Simulation summary

crystal	system	method	remark	shift of the vacuum level from the unmodified surface (against the potential deep in the slab) [eV]
amorphous HfO2 with 6.7 OH per nm², after replacing 6.7 OH per nm² by Cl	1.20 nm² cell	RPBE//r2SCAN+rVV10	a rebuilt layer, which a real surface needn't reach; one patch of a glass that a learned potential made	2.18